DFT results

reaction CoCp(CO)2* + H* → Co(CO)2* + CpH* on Al/Co-terminated CoAl(110) / r²SCAN+rVV10//rev-vdW-DF2 (remark: the same calculation in rev-vdW-DF2 missed its lab check; the program warned about an electronic state; the energy of spin polarization is rev-vdW-DF2's; only an estimate, as no saddle converged; the slab's lower magnetic state isn't used) / energy barrier measured from the isolated adsorbed reactants: 1.64 eV
amorphous In-Ga oxide (In:Ga = 1:5), Ga atom (neighbours O at 1.85, 1.86, 1.90 and 1.92 Å; H at 2.06 Å; nearest metal Ga at 3.00 Å; 2.06 Å from the defect) at an O vacancy holding two H (charge +1; as two H on metals; the missing O was bonded to 1 In and 3 Ga; nearest metals Ga at 2.1 Å, Ga at 2.3 Å, In at 2.3 Å, Ga at 2.9 Å and In at 3.6 Å) / HSE06 on r²SCAN geometries (remark: a learned potential made the glass; the structure isn't a minimum in HSE06; this method's Ga and In couplings were 30 to 70% too small in two measured radicals; the isotropic part lacks core polarization; this form is never the stable one in HSE06) / a_iso for ⁶⁹Ga: -121 MHz / ⁶⁹Ga principal hyperfine coupling (smallest in magnitude): -101 MHz / intermediate-magnitude ⁶⁹Ga A-tensor principal component: -129 MHz / largest-magnitude principal component of the gallium-69 hyperfine interaction: -133 MHz
amorphous Si2N2O with 1.7 NH2, 3.4 OH and 3.4 NH per nm², C atom (in C2H4O; bonded to H, O and C, and to N of the surface) of reacted MeCHO (turned into C2H6NO (with NH2 from the slab, on Si)), coverage 0.85 per nm² / PBEsol ΔSCF on r²SCAN+rVV10 geometries (remark: its lab check passed, but had no case like this; one small patch, and a learned potential made the glass; the surface is metastable, as it has a lower form; other products may be lower) / C 1s binding energy (referenced to the vacuum level of the adsorbate-free surface, calibrated to one measured line): 292.47 eV
isolated neutral Ge–Ru diatomic system, lowest electronic state found, head-on collision, by centre-of-mass energy / scalar-relativistic r²SCAN (remark: not checked against measurements) / minimum internuclear distance at a collision energy of 1000 eV: 0.620 Å / minimum internuclear distance at a collision energy of 3000 eV: 0.4482 Å
Mn substituting for Mo adjacent to V_Te in free-standing monolayer 2H-MoTe2 / r²SCAN+rVV10 (remark: a lower bound, as the guest's own compounds aren't counted; not checked against measurements) / formation energy of the neutral defect (Mo-rich, Mn from α-Mn): 2.24 eV / formation energy of the neutral defect (Te-rich, Mn from α-Mn): 1.91 eV
the aqueous cleavage of the Si-C bond of SiF3-CH(SiH3)2 (a cluster model of SiC or SiCO) by water, 3 further explicit waters, in pure water, associative path / PBE0-D3(BJ)/SMD//B3LYP-D4 (remark: this method missed its lab check) / Gibbs free energy of association of the separated reactants into the reactant complex at 25 °C: 21.9 kJ mol⁻¹ / Gibbs energy of the first transition state relative to the separated reactants (2 Si-O bonds form, 25 °C): 77.2 kJ/mol / Gibbs free energy change for forming the intermediate adduct from the separated reactants at 25 °C: 46.9 kJ mol⁻¹ / G_rel(TS2) at 25 °C (Si–C bond rupture and H transfer, separated reactants = 0): 142.5 kJ mol⁻¹ / relative Gibbs energy of the post-reaction complex (25 °C, separated reactants as zero): -46.5 kJ mol⁻¹
gas-phase dissociative ionization e⁻ + Si(SiMe3)Cl3 → Si(SiMe3)Cl2⁺ + Cl + 2 e⁻ / ωB97M-V//ωB97X-D3(BJ) (remark: not checked against measurements) / 0 K thermochemical limit for the reaction: 11.29 eV
YPtAs (P63/mmc), r2SCAN structure / DFT-HSE06 / ballistic conductance per unit area across the (0001) plane: 0.276 ×10¹⁵ S/m² / ballistic conductance per unit area across the (10-10) plane: 0.183 ×10¹⁵ S/m² / ballistic conductance per unit area across the (11-20) plane: 0.179 ×10¹⁵ S/m² / ballistic conductance per unit area across the (10-11) plane: 0.194 ×10¹⁵ S/m²
the intermediate in the aqueous cleavage of the Zr-O bond of ZrF3-OZr(OH)3 (a cluster model of ZrO2) by F⁻, 3 further explicit waters, etchant at 1 mol/L, a path on which the metal first binds the new group; at this point: with the bond whole and a new group other than water on the metal / ωB97M-V/SMD//B3LYP-D4 / Zr–O(leaving group) Wiberg bond index: 0.44 / intrinsic atomic orbital partial charge on the central zirconium atom: 1.85 e / IAO charge on the leaving O: -0.84 e
monoclinic hafnium(IV) oxide (P21/c, monoclinic), tungsten substituting for hafnium, charge +1, spin 1/2, about C1 symmetry, nucleus: Hf with 7 O at 2.04 to 2.23 Å, 3.42 Å from the atom with the most spin / DD-PBE0 on HSE06 geometries (remark: hardly checked against measurements for such a metal; the isotropic part lacks core polarization) / isotropic hyperfine coupling constant of ¹⁷⁷Hf: 26.8 MHz / axial part (A∥ − A_iso)/2 of the ¹⁷⁷Hf hyperfine tensor: 1.03 MHz
a shorted capacitor of tetragonal (P4mm) BaTiO3 (001) between Au(001) electrodes, 17 cation planes thick, ending in TiO2, fcc Au strained to fit the film, abrupt single-domain model / PBEsol with a finer k-mesh on r²SCAN+rVV10 geometries (remark: the same calculation in r2SCAN+rVV10 missed its lab check; sensitive to the k-mesh; carriers spilled into the film in r2SCAN+rVV10, so barriers and fields reflect a pinned band edge, not the interface; includes any change in the interface's bonding) / ferroelectric modulation of the electron barrier height (polarisation away from minus towards the electrode): 0.21 eV
the reaction Ru(cymene)(chd)* + O* → Ru(chd)* + cyclo[C(CH(CH3)2)CHCHC(CH3)(O)CHCH]* on Ru(10-15), chd: 1,3-cyclohexadiene, cymene: p-cymene / rev-vdW-DF2 (remark: this method puts whole depositions too far uphill) / ΔE of reaction with adsorbates at infinite separation: 0.77 eV
CCHCH(O)CHC* → CCHCHO* + CHC* on Ir(111) / RPBE//rev-vdW-DF2 (remark: not checked against measurements) / ΔE of reaction with adsorbates at infinite separation: -0.01 eV
Mo in place of one Si atom 3.1 Å below the Si-terminated PtSi(011) surface, axes b < a < c, Mo relaxes off the site / RPBE on rescaled rev-vdW-DF2 geometries (remark: the same calculation in rev-vdW-DF2 missed its lab check on pure metals; a host atom moved far off its site) / Mo-for-Si substitution energy vs. solid molybdenum and silicon: 2.27 eV / seg. energy (ref. like site at depth 5.1 Å, negative favors this site): -0.77 eV
InGaZnO4 with an amorphous structure, one H2 molecule, at one cell's lowest site, centred 2.14 Å from the nearest atom of the undisturbed glass, closest contact H to O 1.84 Å / r²SCAN+rVV10 (remark: not checked against measurements; a learned potential made the glass; for the intact gas, which may also react with the glass; the energy may include a settling of the glass) / gas insertion energy E_ins (w.r.t. the free gas, negative for binding): 0.30 eV / zero-point energy correction to the solution energy: 0.16 eV
Cl substituting for Sc at the Σ11 (113)[1-10] symmetric tilt grain boundary in L12 Al3Sc, 0.9 solute atoms per nm² / PBEsol + Landauer transport (remark: the same calculation in r2SCAN missed its lab check on pure metals' clean boundaries; may not be converged) / excess specific resistance relative to the clean boundary: -0.15 fΩ m² / AR: 1.57 fΩ m² / 1 − T̄ (T̄ = mean electron transmission probability): 47.4 % / area-normalised Landauer conductance, G/A: 0.3024 ×10¹⁵ S/m²
HfSiO4 with an amorphous structure, reaction Hf-O + HCl → Hf-Cl + H-O of one molecule with one Hf-O bond, at one 1.99 Å bond picked for a low transition state, with the attacked Hf bonded to 5 O, and the leaving O to 1 Si and 1 Hf at an angle of 109° to the bond / r²SCAN+rVV10 (remark: barely checked against measurements; a learned potential made the glass; probably about 0.2 eV too low, to judge by coupled cluster on molecules; the search is unsure in glasses with a metal; the attacked bond doesn't fully break) / saddle-point energy (isolated molecule + pristine glass taken as zero): -0.32 eV / transition-state energy above the molecule's lowest state beside the bond: 0.21 eV
wurtzite-structure Al0.83Sc0.17N with 2.08% of its cation sites occupied by Y, stress-free, one quasi-random Al39Sc8YN48 cell, single domain / r²SCAN+rVV10 (remark: this method missed its lab check) / piezoelectric coefficient d33: 10.7 pm/V / piezoelectric coefficient d31: -4.2 pm/V / piezoelectric coefficient d15: -3.1 pm/V / effective d33,f of a film clamped by its substrate, along c: 6.97 pm/V
cuprite (red copper oxide), lithium substituting for copper, with the pure elements as reservoirs / r²SCAN with HSE06 band edges (remark: not checked against measurements) / formation energy (E_F = E_g/2): -2.10 eV / favoured charge state with the Fermi energy at the middle of the band gap: 0.00 e
one cadmium atom on an unsupported, defect-free monolayer of 1H-TaS2, where it lands / rev-vdW-DF2 / Bader effective charge of Cd, positive for electron loss: 0.53 e / m_Hirshfeld(Cd): 0.00 μB / net magnetic moment (spin): 0 μB / nearest-neighbour Cd–S distance: 2.81 Å
gas-phase reaction SiI2(CH3)2 → SiI2CH2 + CH4 / optB88-vdW//PBE0-D3(BJ) (remark: not checked against measurements) / reaction enthalpy at 298 K: 216.7 kJ mol⁻¹
gas-phase dissociative ionization e⁻ + SnMe3(NMe2) → SnMe3 + NMe2⁺ + 2 e⁻ / ωB97M-V//ωB97X-D3(BJ) (remark: not checked against measurements; a ground state's spin is unsure; the ion is taken intact, though it has a lower isomer) / 0 K thermochemical limit for the reaction: 11.53 eV
polar-face SiO2/4H-SiC interface model 2, Si atom (bonded to 4 C at 1.80 to 1.91 Å; 1.8 Å from the defect's centre; 1.4 Å into the 4H-SiC from the interface at the C face (000-1) of 4H-SiC) at a C dangling bond (backed by three Si) (charge -1; 0.8 Å into the 4H-SiC from the interface at the C face (000-1) of 4H-SiC) in a stack / r²SCAN ΔSCF on HSE06 geometries (remark: atoms' shifts narrowly missed their lab check; one small model of the interface; the frozen core made Si's shifts 12% too large in test molecules) / Si 2p core-level shift relative to the mean binding energy inside defect-free 4H-SiC: -0.79 eV
aqueous deprotonation step [CrF4(H2O)2]⁻ → [CrF4(OH)(H2O)]²⁻ + H⁺ / PBE0-D3(BJ)/SMD//B3LYP-D4 with no outer waters and a literature proton hydration energy (remark: the same calculation in ωB97M-V/SMD missed its lab check; the method's mean absolute error on like measurements is 4.1 log units) / dissociation constant (pKa, 25 °C): 14.7
am-Al2O3 with a surface OH concentration of 7.2 per nm², N atom (in C6H19AlN3; bonded to 2 C and Al, and to Al of the surface) of reacted Al(NMe2)3 (turned into C6H19AlN3 (with H from the slab, on Al and O)), coverage 0.90 per nm² / PBEsol ΔSCF on r²SCAN+rVV10 geometries (remark: its lab check passed, but had no case like this; one small patch, and a learned potential made the glass; the surface is metastable, as it has a lower form; other products may be lower) / N 1s binding energy (referenced to the vacuum level of the adsorbate-free surface, calibrated to one measured line): 404.23 eV
OH-terminated monoclinic ZrO2(-111) (4.5 bridging OH nm⁻²), band of the O-H stretch of OH bonded to two Zr (the lower in wavenumber of 2 such; one mode per cell) at the reacting site after the step O-H* + MoO2Cl2 → O-MoO2Cl* + HCl, 1.3 nm² cell / DFT-PBEsol (remark: the product may have lower forms) / mean bond length ⟨r⟩ of the stretching bonds: 0.975 Å
the reaction AlHF2* → AlHF* + F* on W(110) / rev-vdW-DF2 (remark: this method puts whole depositions too far uphill) / ΔE of reaction with adsorbates at infinite separation: 0.34 eV
the gas-phase dissociative ionization e⁻ + CF3CHO → CF2CHO⁺ + F + 2 e⁻, parent molecule: trifluoroacetaldehyde / r²SCAN-D4//ωB97X-D3(BJ) / 0 K thermochemical limit for the reaction: 13.98 eV
an isolated pair of neutral Be and Cs atoms, lowest electronic state found, spin-unrestricted / scalar-relativistic PBE0 (remark: unlike r2SCAN's) / twice the total spin projection (2S_z) at 0.5 Å: 1
gaseous Ru(allyl), name: (allyl)ruthenium / B2GP-PLYP-D3(BJ)//ωB97X-D3(BJ) (remark: not checked against measurements; a ground state's spin is unsure; lacks the spin-orbit correction) / EA (adiabatic): 0.35 eV
pre-reaction complex of the gas-phase insertion SiH3N(CH3)2 + SiF2 → CH3N(CH3)SiH2SiHF2, singlet / ωB97M-V//ωB97X-D3(BJ) (remark: not checked against measurements) / ΔH(298 K) relative to separated reactants: -68.7 kJ mol⁻¹
amorphous-state HfF4, reaction Hf(acac)* + F* + Hacac(g) → Hf(acac)2* + HF(g) at a top Hf atom (originally bonded to 6 F), 1.39 nm² cell / rev-vdW-DF2//r²SCAN+rVV10 (remark: not checked against measurements; a state may be metastable; one site of one small amorphous model) / reaction energy of the ligand uptake step: -0.08 eV